Simulation summary

Fe$_3$Pb intermetallic [P6$_3$/mmc] by r²SCAN => density of states within about 0.2 eV of the Fermi level 0.565 states/eV per atom, spin polarisation near the Fermi level -41.69 %, largest spin moment on one atom 2.876 μB
sodium rhenium oxide (Na$_3$ReO$_4$) [I$\bar{4}$2m] by PBEsol => electron effective mass 2.68 m_e
ScLa$_3$Se$_4$O$_4$ [C2] by r²SCAN => density 5.918 g/cm³, mean distance to the nearest neighbour 2.295 Å, lattice constant a 5.962 Å, lattice constant b 13.31 Å, lattice constant c 5.953 Å, β of the conventional cell 90.01 °
Ni$_6$BSn$_2$ [Fm$\bar{3}$m] by r2SCAN+rVV10 => formation energy -0.21 eV/atom
lead tin zinc telluride (PbSnZn$_2$Te$_4$) [I$\bar{4}$] by r²SCAN => volume 36.2 Å³/atom
platinum oxide (PtO$_2$) [P6$_3$mc] by r2SCAN+D3(BJ) => lowest optical phonon at the zone centre (negative if imaginary) 34.47 cm⁻¹, mean lattice thermal conductivity at 300 K 291.6 W/(m K), lattice thermal conductivity across the c axis at 300 K 435.4 W/(m K), mean lattice thermal conductivity at 300 K with a single isotope of each element 314.3 W/(m K)
NaAcPb₂Se₄ (sodium actinium lead selenide) [No. 139] by MACE-MPA-0 (machine-learned potential) => formation energy -1.16 eV/atom
Sc3GaAlN5 [R3m], -3% uniaxial strain along [0001] by r²SCAN => energy relative to the unstrained cell 10.03 meV/atom, uniaxial stress, positive in tension -8.056 GPa